Computed values

When an O atom (bonded to 3 In and 1 Zn; 2.97 Å from the defect) at an O vacancy with one H 4.2 Å away (charge +1; as H on metal; the missing O was bonded to 3 In and 1 Zn; the metals nearest to the vacant site are In at 2.0 Å, In at 2.3 Å, In at 2.5 Å, Zn at 2.6 Å and Zn at 2.6 Å) in a-In-Zn-O (cation ratio In:Zn = 1:1) is calculated with HSE06 on r2SCAN geometries (remark: such values missed their lab check; a learned potential made the glass), the nuclear quadrupole coupling constant C_Q of ¹⁷O is 1.61 MHz.

When an O atom (bonded to 1 In and 3 Zn; 3.42 Å from the defect) at an O vacancy holding one H (charge +1; as H on metal; the missing O was bonded to 3 Zn; nearest metals Zn at 1.7 Å, Zn at 1.8 Å, Zn at 2.7 Å, Zn at 2.9 Å and Zn at 3.2 Å) in a-In-Zn-O (cation ratio In:Zn = 1:2) is calculated with HSE06 on r2SCAN geometries (remark: such values missed their lab check; a learned potential made the glass), the nuclear quadrupole coupling constant C_Q of ¹⁷O is -1.54 MHz.